We ran r²SCAN on orthorhombic PbCd₂O₄ (space group Pbam, #55) and found that its electron effective mass along the b axis is 0.12 m_0, its m_e* along c is 0.15 m_0 and its electron mass parallel to the a-axis is 0.17 m_0. In the lab, PbCd2O4 (amorphous) shows an electron mass of 0.3 m_e.